Simulation summary

Within rev-vdW-DF2, the surface reaction SiH3Cl_ad → SiH2Cl_ad + H_ad on Si-terminated Mo3Si(110) in the presence of 7.4 coadsorbed Br per nm² (surface cell area 1.35 nm²) (remark: this method missed its lab check on clean surfaces' barriers; the layer rearranges into a higher form than its reference, and a lower one may exist; it binds differently on the clean surface) is found to have an energy of the transition state less that on the clean surface, both relative to the gas of 2.00 eV.
the gas-phase abstraction MoH2(EtCp)2 + NH2 → MoH(EtCp)2 + NH3 was studied in r²SCAN-D4//ωB97X-D3(BJ) (remark: the same calculation in ωB97M-V missed its lab check on activation energies), where its activation enthalpy at 298 K (from separated reactants, doublet path) equals -16.6 kJ/mol.
a short-circuited capacitor of tetragonal P4mm BaTiO3(001) with Rh-terminated RhAl(001) electrodes (17 cation layers, BaO-terminated, CsCl-type RhAl strained to match the film, abrupt interfaces, single domain) was studied in PBEsol in Quantum ESPRESSO on r²SCAN+rVV10 geometries (remark: not checked against measurements; the electrode is strained by up to 5.7%), where its out-of-plane electric field in the film (negative if it opposes the polarization) equals 0.4 MV/cm.
F_i diffusion in niobium nitride (P-6m2) (slowest axis, ∥ (001) plane) was studied in r²SCAN + harmonic transition-state theory (remark: not checked against measurements), where its log10 of the diffusivity in m²/s (100 °C) equals -65.0, its log10 of the diffusivity in m²/s (400 °C) equals -38.6, its log10 of the diffusivity in m²/s (800 °C) equals -26.3, its activation energy of diffusion (Arrhenius slope at 400 °C) equals 4.40 eV and its log10 of the diffusion prefactor D0 in m²/s (400 °C) equals -5.7.
Within r²SCAN, a freestanding 0.42 nm (10-11) film of rhenium (P63/mmc) (4-atomic-layer slab, Re-terminated on both sides with an unrelaxed first interlayer spacing of 0.35 Å) (remark: not checked against measurements) is found to have an excess energy over the bulk crystal (0 K) of 1.516 eV/atom and an excess energy per nominal surface area (0 K) of 3.48 J/m².
Within r²SCAN, an In atom (bonded to 6 O; 2.57 Å from the defect) at interstitial H (charge +1; as a hydroxyl; nearest metals Zn at 2.3 Å, Zn at 2.4 Å, Zn at 2.5 Å, In at 2.6 Å and Zn at 2.7 Å) in amorphous In-Zn mixed oxide with a molar In-to-Zn ratio of 1:2 (remark: not checked against measurements; a learned potential made the glass; includes a lasting rearrangement of the glass; without the cell's charged background, about 0.2 eV higher per unit of positive charge; with the core hole its sign may differ) is found to have an initial-state In 1s binding-energy shift (relative to its element's mean in the defect-free film) of -0.02 eV and an initial-state In 1s binding-energy shift (relative to the same atom without the defect) of -0.04 eV.
Within HSE06, the N_O–H_i pair in hexagonal lanthanum oxide (charge -1, spin 1/2, on the O site with 6 La at a mean 2.73 Å, about C3v symmetry, nucleus: O with 4 La at 2.33 to 2.42 Å, 3.82 Å from the atom with the most spin, mean of 3 alike) (remark: this charge is never the stable one) is found to have a principal ¹⁷O hyperfine value (smallest in size) of 1.58 MHz, a principal ¹⁷O hyperfine value (middle in size) of 1.63 MHz, a principal ¹⁷O hyperfine value (largest in size) of -5.74 MHz and a core-polarization part of the isotropic ¹⁷O hyperfine coupling of 1.58 MHz.
Within HSE06, interstitial Si near the interface of Si4O5N2 on Si(001) (4.4 Å into the amorphous Si4O5N2 from interface 1, bonded to 1 N + 1 O at charge +2, bonded to 1 H + 1 N + 1 O + 1 Si at charge 0) (remark: one site in one model; the defect moves or rebonds away from this site; this method missed its lab check) is found to have an effective correlation energy U (charge +1) of -1.28 eV.